TaSi2C3 [P3m1]; DFT-PBEsol; resistivity times mean free path, ρλ (in the basal plane) 22.97 10⁻¹⁶ Ω m²; resistivity times mean free path, ρλ (along c) 14.19 10⁻¹⁶ Ω m²; Poisson's ratio (Hill average) 0.296; longitudinal speed of sound in a polycrystal 7.292 km/s; transverse speed of sound in a polycrystal 3.921 km/s; elastic Debye temperature 576.6 K
ZrTiN2 [R3m]; DFT-PBEsol; resistivity times mean free path, ρλ (in the basal plane) 13.05 10⁻¹⁶ Ω m²; resistivity times mean free path, ρλ (along c) 13.47 10⁻¹⁶ Ω m²